DFT results

mBEEF predicts that NbP4 in C2/c, No. 15 has a near-Fermi-level density of states (DOS, window half-width ≈ 0.4 eV) of 0.407 states/eV per atom. PBEsol gives a Na_Ti center in alpha-TiAu (5% Na-doped) a near-Fermi-level density of states (DOS, window half-width ≈ 0.4 eV) of 0.697 states/eV per atom. HISS predicts that TaIr3Al2 in P4/mmm has a near-Fermi-level density of states (DOS, window half-width ≈ 0.4 eV) of 0.251 states/eV per atom. r2SCAN predicts that a neutral Au vacancy (next to 3 Ag, 1 Au and 8 Pd) in Pd4Au2Ag in P1 (28-atom cell) has a near-Fermi-level density of states (DOS, window half-width ≈ 0.4 eV) of 1.024 states/eV per atom. r2SCAN predicts that Nb2Ni in P4/nmm, No. 129 has a near-Fermi-level density of states (DOS, window half-width ≈ 0.4 eV) of 0.876 states/eV per atom. SCAN gives Y3PbC in Pm-3m a near-Fermi-level density of states (DOS, window half-width ≈ 0.4 eV) of 0.442 states/eV per atom. PBEsol predicts that CuTi2Te4 in I41/amd, No. 141 has a near-Fermi-level density of states (DOS, window half-width ≈ 0.4 eV) of 0.657 states/eV per atom, a spin polarisation near the Fermi level of 15.32 % and a largest atomic spin magnetic moment of 0.221 Bohr magnetons. r2SCAN+rVV10 gives Co substituting for Ru in La5Ru2Au in Fmmm (1 in 8) a near-Fermi-level density of states (DOS, window half-width ≈ 0.4 eV) of 0.899 states/eV per atom.